Calculated properties

We ran r2SCAN on monoclinic Ga3AlPSb3 (No. 8) (+2% biaxial strain in the (010) plane) and found that its lattice parameter along the a axis is 14.27 angstrom, its length of lattice vector b is 4.185 angstrom, its lattice parameter c is 7.460 angstrom, its mass density is 4.788 g/cc, its mean nearest-neighbour (NN) spacing is 2.539 angstrom and its min. Ga–1NN distance is 2.413 angstrom.
We ran r2SCAN on hexagonal Sr3BAsO3 (No. 194) and found that its lowest optical-branch frequency at the BZ center (negative for an imaginary mode) is 60.91 cm-1, its average lattice thermal conductivity at room temperature is 2.898 W/mK, its phonon thermal conductivity perpendicular to the c-axis at room temperature is 3.029 W/mK, its lattice thermal conductivity in the c direction at room temperature is 2.637 W/mK and its mean phonon thermal conductivity κph at room temperature, excluding phonon-isotope scattering is 2.941 W/mK.
We ran r2SCAN on tetragonal Pb3ZnS4 (No. 123) and found that its volume per atom is 24.7 Å3/atom.
When orthorhombic Fe6Ni3SiGe2 (No. 44) is calculated with vdW-DF2, the magnetization M is 1.25 Bohr magnetons per atom.
When rhombohedral BaSrBiAsO6 (No. 146) is calculated with PET-OMat-S (machine-learned potential), the modulus of rigidity (Hill average) is 19.97 GPa, the VRH Young's modulus is 56.84 GPa, the c11 is 179.7 GPa, the c12 is 107.9 GPa, the c13 is 83.68 GPa and the c33 is 195.2 GPa.
We ran HSE06 on HfIrGe2 (P4/nmm) (remark: without LO-TO splitting) and found that its ω_max(Γ) is 245 cm-1.
When monoclinic Ta10CoIr (No. 12) is calculated with r2SCAN+rVV10, the magnetization M is 0.07 Bohr magnetons per atom.
When MoCo2 (Cmcm) is calculated with PBEsol, the lowest optical-branch frequency at the BZ center (negative for an imaginary mode) is 127.3 cm-1.
When tetragonal CdGa2GeAs4 (No. 121) is calculated with r2SCAN, the volume per atom is 24.0 Å3/atom.
When Sr2Mg2SeS3 (Pmm2) is calculated with optB88-vdW, the volume per atom is 24.3 Å3/atom.
When tetragonal AgCdSeF (No. 129) is calculated with N12 (remark: without LO-TO splitting), the ω_max(Γ) is 294 cm-1.
When Hf2PdN (R3m) is calculated with BLYP, the E_form is -1.08 eV/atom.
When 1T-CrS2 is calculated with r2SCAN+SOC, the magnetization M is 0.71 Bohr magnetons per atom.
When rhombohedral HgSn4S5 (No. 166) (on the lattice of PbSn4S5) is calculated with PBEsol, the D(E) averaged from about 0.2 eV below to about 0.2 eV above EF is 0.079 states/eV per atom.
We ran MACE-MPA-0 (machine-learned potential) on LaIrSiP (P4/nmm) and found that its modulus of rigidity (Hill average) is 62.36 GPa, its VRH Young's modulus is 156.7 GPa, its c11 is 197.6 GPa, its c12 is 94.51 GPa, its c13 is 44.22 GPa and its c33 is 206.3 GPa.
We ran HSE06 on orthorhombic GdYMn2Fe2Si4 (No. 21) and found that its D(E) averaged from about 0.4 eV below to about 0.4 eV above EF is 0.271 states/eV per atom, its spin polarisation near the Fermi level is -27.72 % and its max. atomic spin moment ms is 7.031 Bohr magnetons.